First-principles data

Q: What does r²SCAN+U give for La₂CoTiO₆ (lanthanum cobalt titanium oxide) [P2₁/c]?
A: The density is 6.45 g/cm³ and the energy above competing phases is -31 meV/atom.